DFT results

- GeSiCSn in Pm: vdW-DF-cx density of states within about 0.4 eV of the Fermi level 0.098 states/eV per atom